the reaction Ir(acac)(CO)2* → Ir(acac)(CO)* + CO* on Ir(211) (acac: acetylacetonate) was studied in rev-vdW-DF2 (remark: this method missed its lab check), where its activation barrier from the adsorbed reactant equals 0.02 eV and its energy of the transition state relative to the gas-phase reactant equals -4.34 eV.

Within r2SCAN-D4//PBE0-D3(BJ), the gas-phase reaction ZnMe(NMe2) → ZnHMe + MeN=CH2 (remark: not checked against measurements) is found to have an activation enthalpy at 298 K (one step) of 160.7 kJ/mol.

The reaction HF(g) → HF(surface, split or whole) on a-HfO$_2$ (6.7 OH/nm²) with 6.7 HF/nm² adsorbed (surface area of 1.20 nm² per cell) was studied in HSE06//r2SCAN+rVV10 (remark: not checked against measurements; a rebuilt layer, which a real surface needn't reach; one patch of a glass that a learned potential made), where its mean reaction energy (from zero up to this coverage) equals -1.17 eV and its mean reaction energy (from 5.0 per nm² up to this coverage) equals -1.12 eV.

Within ωB97X-D3(BJ), gaseous Co(SiH3)(CO)4 (name: tetracarbonyl(silyl)cobalt) is found to have a zero-point energy of 1.639 eV.

Within r2SCAN meta-GGA, the Σ99 (771)[1-10] symmetric tilt grain boundary in rock-salt TiN (remark: not checked against measurements; a lower structure may exist) is found to have a work of separation of 2.99 J/m².

Within HSE06 on r2SCAN geometries, an O atom (bonded to 3 Ga at 1.82 to 2.20 Å) in amorphous Ga2O3 (defect-free, quenched sample 4) (remark: such values missed their lab check; a learned potential made the glass) is found to have a quadrupole coupling C_Q of ¹⁷O of 5.81 MHz.

Within r2SCAN meta-GGA, an O atom (bonded to 2 In and 1 Ga; 2.94 Å from the defect) at an O vacancy holding one H (charge +1; as H on metal; the missing O was bonded to 4 In; nearest metals In at 2.0 Å, In at 2.3 Å, In at 2.5 Å, In at 2.7 Å and In at 3.6 Å) in non-crystalline In–Ga–Zn oxide with [In]:[Ga]:[Zn] = 2:1:1 (remark: such values missed their lab check; a learned potential made the glass) is found to have a quadrupole coupling C_Q of ¹⁷O of 5.92 MHz and a field-gradient asymmetry η of 0.52.

Within HSE06 hybrid DFT, N on O's site in a stack of amorphous HfO$_2$ between Ru(0001) electrodes (interface 1, a-HfO$_2$ side, 9.3 Å from the electrode's surface plane, site bonded to 3 Hf, 10.5×10¹³ /cm²) (remark: one site in one model; includes a false magnetism of the electrode) is found to have a charge state at the electrode's Fermi level of -1 e, a number of Bader electrons that the electrode gains from the defect of -0.42, a length of the N atom's shortest bond, to Hf of 1.96 Å and a Bader charge of the N atom of -1.70 e.

Within TASK on r2SCAN geometries, GaAs:Se (F-43m, N_Se = 8.1×10²⁰ cm⁻³, 3.7% of As sites) (regularly spaced neutral dopants, constrained to the pristine r2SCAN cell, no SO coupling) (remark: not checked against measurements) is found to have a shift on doping of the lowest level into which the conduction band edge splits of -0.155 eV, a spectral weight of the lowest level into which the conduction band edge splits of 85 %, a shift on doping of the second-lowest level into which the conduction band edge splits of 0.266 eV and a spectral weight of the second-lowest level into which the conduction band edge splits of 14 %.

Within PBEsol ΔSCF on r2SCAN+rVV10 geometries, a Cl atom (in Cl3HMoS; bonded to Mo; one of 3 alike) of the adsorbed product of the step O-MoCl4* + H2S → O-MoCl3(SH)* + HCl (earlier: MoCl5 binds at O-H and loses Cl as HCl) on α-cristobalite SiO$_2$ (101) with silanol number α$_{OH}$ = 4.9 nm⁻² (single silanols) (adsorption density 0.61 nm⁻²) (remark: its lab check passed, but had no case like this; the product may have lower forms) is found to have a core-level Cl 2p3/2 binding energy (from the vacuum level of the adsorbate-free surface, calibrated to one measured line) of 204.86 eV.

Within ωB97M-V//r2SCAN+rVV10, SiH$_2$/Si(111):H, with each top-layer Si bonded to a single H (coverage 0.87 per nm², reacted: SiH3 (with H from the surface, on Si)) (remark: not checked against measurements) is found to have a reactive adsorption energy from the gas (negative if exothermic) of -2.71 eV.

Fe2P-type Pt$_2$Ge (r2SCAN lattice parameters and atomic positions) was studied in DFT (PBEsol), where its product ρλ of resistivity and mean free path (constant mean free path, along a) equals 26.8 ×10⁻¹⁶ Ω m², its product ρλ of resistivity and mean free path (constant mean free path, along c) equals 14.4 ×10⁻¹⁶ Ω m² and its product ρλ of resistivity and mean free path (constant mean free path, from the conductivity's mean over directions) equals 20.8 ×10⁻¹⁶ Ω m².

Within ωB97M-V//ωB97X-D3(BJ), the gas-phase dissociation CdF2⁻ → CdF + F⁻ (remark: not checked against measurements) is found to have a dissociation energy at 0 K of 2.48 eV.

Within rev-vdW-DF2, B$_2$H$_6$(ads) on clean Ni(111) (coverage 1.20 per nm², reacted: split into B2H5 (on Ni) and H (on Ni), 2 B-H bonds opened) (remark: the same calculation in r2SCAN+rVV10 missed its lab check; other products may be lower) is found to have a reactive adsorption energy from the gas (negative if exothermic) of -2.30 eV.

A surface O atom (bonded to 3 Al, and to Si of the adsorbate; 0.1 Å below the adsorbate-free surface's top heavy atom; one of 2 alike) beside reacted trisilylamine (split into H8NSi3 (on Al and O) and H (on Al)) on pristine α-Al$_2$O$_3$(0001) (adsorption density 0.73 nm⁻²) was studied in r2SCAN ΔSCF on r2SCAN+rVV10 geometries (remark: its lab check passed, but had no case like this; other products may be lower), where its core-level O 1s binding energy (from the vacuum level of the adsorbate-free surface, calibrated to one measured line) equals 536.38 eV, its core-level O 1s binding-energy shift (relative to the substrate's own line) equals 1.04 eV, its initial-state part of the O 1s shift (relative to the substrate's own line) equals 0.86 eV and its final-state (screening) part of the O 1s shift (relative to the substrate's own line) equals 0.18 eV.

the gas-phase reaction BiH2(OSiMe3) → BiH + SiMe3(OH) was studied in transition-state theory on PBE0-D3(BJ) (remark: not checked against measurements; the products need a change of spin), where its log10 of the high-pressure rate constant in s⁻¹ (200 °C) equals -3.8, its log10 of the high-pressure rate constant in s⁻¹ (300 °C) equals -0.8 and its log10 of the high-pressure rate constant in s⁻¹ (400 °C) equals 1.3.

Within ωB97M-V//ωB97X-D3(BJ), the gas-phase dissociative ionization e⁻ + IrMe(CO) → Ir(CO) + CH3⁺ + 2 e⁻ (remark: not checked against measurements) is found to have a thermochemical threshold energy at 0 K of 11.98 eV.

P42/nmc-phase HfO$_2$ whose cation sites are 18.8% Dy and whose O sites are 4.69% vacant, the vacancies compensating the dopant (cell and ions relaxed to zero stress, single Hf$_{26}$Dy$_6$O$_{61}$ SQS cell) was studied in r2SCAN+rVV10 (remark: the tetragonal cell is distorted, and is tetragonal only on average; nearer to cubic than to tetragonal), where its effective coordination number of Dy equals 7.2, its mean bond length of Dy equals 2.326 Å, its effective coordination number of Hf equals 6.7, its mean bond length of Hf equals 2.135 Å, its effective coordination number of O equals 3.5 and its mean bond length of O equals 2.158 Å.

Bis(ethylcyclopentadienyl)ruthenium adsorbed on a full inhibitor layer of benzaldehyde (bound by benzaldehyde → C7H5O* + ½ H2; 2.5 per nm²) on clean (0001) facet of Ru (A = 1.57 nm² per cell) was studied in r2SCAN+rVV10, where its shortest distance from the molecule's H to an inhibitor's O equals 2.29 Å, its height of the precursor's Ru above the undisturbed layer's top heavy atom equals 0.7 Å and its net Bader charge of the adsorbed molecule equals 0.01 e.

Within optB88-vdW//PBE0-D3(BJ), the gas-phase reaction Rh(MeCp)(chd) → Rh(cyclo[CH2CHCHCHCHCH]) + cyclo[C(CH3)CHCH2CHCH] (chd: 1,3-cyclohexadiene) (remark: not checked against measurements; a ground state's spin is unsure) is found to have a reaction enthalpy at 298 K of 325.9 kJ/mol.

Hf$_{0.5}$Zr$_{0.5}$O$_2$:Sm (6.25 cat%) in the monoclinic P21/c phase with compensating V_O on 1.56% of sites (cell and ions relaxed to zero stress, single Hf$_{15}$Zr$_{15}$Sm$_2$O$_{63}$ SQS cell) was studied in r2SCAN+rVV10, where its mean Born effective charge of Sm equals 4.01 e, its mean Born effective charge of Hf equals 5.14 e, its mean Born effective charge of Zr equals 5.23 e and its mean Born effective charge of O equals -2.60 e.

the reaction MoO2Br2(g) + H2(g) → Mo(s) + O2(g) + 2 HBr(g) was studied in ωB97M-V with measured sublimation enthalpies (remark: this method missed its lab check), where its reaction enthalpy at 298 K equals 3.82 eV.

A substitutional magnesium impurity at the silicon site (Mg$_{\mathrm{Si}}$) in beta-trisilicon tetranitride (charge 0, spin 1, about Cs symmetry, nucleus: Si with 4 N at 1.72 to 1.73 Å, 4.12 Å from the atom with the most spin, mean of 3 alike) was studied in DD-PBE0 on HSE06 geometries (remark: the isotropic part lacks core polarization), where its isotropic ²⁹Si hyperfine coupling a equals 13.7 MHz and its axial ²⁹Si hyperfine coupling b (A∥ = a + 2b) equals 0.15 MHz.

Within RPBE, a substitutional manganese impurity at the titanium site (Mn$_{\mathrm{Ti}}$) in C54 titanium disilicide (remark: not checked against measurements) is found to have a relaxation volume of -8.7 Å³, a local moment on the solute of 0.0 μB, a change in the total moment from the defect of 0.0 μB, a slope of the formation energy with tensile biaxial strain in the (001) plane of 119 meV/% and a slope of the formation energy with tensile strain under uniaxial stress along [100] of 58 meV/%.